Simulation summary

Within r²SCAN, Cs₃PoF (Pm3̄m) is found to have a density of 5.050 g/cm³, an average nearest-neighbor distance of 3.198 angstrom, a unit cell dimension a of 5.907 angstrom and an average Cs-site bond length (2 nearest neighbors) of 2.953 angstrom.
Ti4CoAu3 (P4/mmm) was studied in r²SCAN, where its density equals 10.86 g/cm³, its average nearest-neighbor distance equals 2.744 angstrom, its unit cell dimension a equals 2.972 angstrom, its unit cell dimension c equals 14.57 angstrom and its average Co-site bond length (8 nearest neighbors) equals 2.581 angstrom.
Within PBEsol, Ru₅Co₄ (I4/mmm) is found to have a density of 11.47 g/cm³, an average nearest-neighbor distance of 2.530 angstrom, a unit cell dimension a of 7.674 angstrom, a unit cell dimension c of 3.645 angstrom and an average Ru-site bond length (12 nearest neighbors) of 2.571 angstrom.
Within PBEsol, Ba2BiAsO6 (Fm-3m) is found to have a density of 7.566 g/cm³, an average nearest-neighbor distance of 2.128 angstrom, a unit cell dimension a of 8.314 angstrom and an average As-site bond length (6 nearest neighbors) of 1.871 angstrom.